First-principles data

Calculations on an atomically thin sheet of In3GaS4 with DFT-PBEsol yield a cell parameter a of 3.763 Å, a lattice parameter b of 6.535 Å, an average distance from each atom to its closest neighbor of 2.447 Å, a height difference Δz between the highest and lowest atoms of 5.147 Å and an average nearest-neighbor distance around S (CN = 3) of 2.474 Å.